Simulation summary

Task: estimate the r2SCAN+SOC result for BeSiBiSb [Cc].
Answer: mixing energy relative to BeSiSb2 and BeSiBi2 in the I-42d structure 1.698 meV atom⁻¹